Formula  Symmetry  Functional  Remark  Top optical phonon [cm-1]
TiAg2Al  Fm-3m  DFT-PBEsol  without LO-TO splitting  232
Mg2PtAg intermetallic  P4/mmm  SevenNet-l3i5 (machine-learned potential)  without LO-TO splitting  254